Mg2GaSbN4 (#31) by r2SCAN -> calculated non-polar reference's band gap 1.08 eV
Ba2BiAlSe5 (Cmc21) by r2SCAN+rVV10 -> calculated non-polar reference's band gap 0.55 eV
GaSeS (#1) by r2SCAN+rVV10 -> calculated non-polar reference's band gap 0.63 eV
CsMnP4O12 (P21) by r2SCAN+U -> calculated non-polar reference's band gap 1.90 eV
Ba6Nb2O11 (#1) by r2SCAN -> calculated non-polar reference's band gap 3.88 eV
Ba2HoInSe5 (#36) by r2SCAN+rVV10 (remark: 4f levels left out) -> calculated non-polar reference's band gap 0.29 eV
YGeF7 (P21) by r2SCAN -> calculated non-polar reference's band gap 6.93 eV
Ca2MgAsP (#36) by r2SCAN -> calculated non-polar reference's band gap 0.35 eV
BaCaMgSbAs (Cmc21) by r2SCAN+rVV10 -> calculated non-polar reference's band gap 0.29 eV
La15GdO24 (#5) by r2SCAN -> calculated non-polar reference's band gap 3.44 eV
Ba2YAlS5 (#36) by r2SCAN+rVV10 -> calculated non-polar reference's band gap 1.40 eV
BiGeF5 (#1) by r2SCAN -> calculated non-polar reference's band gap 4.19 eV